First-principles data

Formula & Symmetry & Method & Remark & ΔE_mix vs. P6̄2m Ba₂Mg₆Ge₃ and P6̄2m Ba₂Mg₆Si₃ [meV per atom] \\
\hline
Mg₆Ba₂SiGe₂ & Amm2, #38 & DFT-HSE06 & doubtful: it includes the strain energy of another functional's geometry & 0.013 \\